Simulation summary

r2SCAN+rVV10 gives monoclinic NbWTe4 in Cm an area-weighted mean surface energy from the Wulff construction of 0.42 J m⁻², a percentage area of the main crystallographic form in the equilibrium habit of 53 %, a flatness of the Wulff polyhedron of 2.87, an equilibrium crystal shape (ECS) elongation of 1.03, a Wulff crystal sphericity of 0.77 and a formation energy of a 5 nm nanoparticle of -0.205 eV/atom.

DFT-r2SCAN gives CaNb$_{3}$O$_{6}$ in No. 182 (remark: with most of the surface rearranged) an area-weighted mean surface energy from the Wulff construction of 1.33 J m⁻², an equilibrium crystal shape (ECS) elongation of 1, a Wulff crystal sphericity of 0.96 and a formation energy of a 5 nm nanoparticle of -2.706 eV/atom.

DFT-r2SCAN predicts that Na$_{2}$Hf$_{2}$As$_{2}$O in No. 139 (face: (0 0 1)) has an area-weighted mean surface energy from the Wulff construction of 0.58 J m⁻², a percentage area of the main crystallographic form in the equilibrium habit of 59 %, a flatness of the Wulff polyhedron of 2.84, an equilibrium crystal shape (ECS) elongation of 1, a Wulff crystal sphericity of 0.77 and a formation energy of a 5 nm nanoparticle of -1.274 eV/atom.

DFT-r2SCAN gives Ba$_{2}$C$_{6}$O in No. 164 an area-weighted mean surface energy from the Wulff construction of 0.72 J m⁻², a percentage area of the main crystallographic form in the equilibrium habit of 54 %, a flatness of the Wulff polyhedron of 3.83, an equilibrium crystal shape (ECS) elongation of 1, a Wulff crystal sphericity of 0.70 and a formation energy of a 5 nm nanoparticle of -0.571 eV/atom.